DFT results

According to hybrid DFT (HSE06), Lu,Ta-codoped polar orthorhombic HfO₂ (Pca2₁) with 3.12% Lu and 3.12% Ta on the cation sites (fully relaxed Hf₃₀LuTaO₆₄ supercell, one special quasi-random structure) (remark: not checked against measurements) has a calculated band gap (counting any defect levels) of 5.41 eV.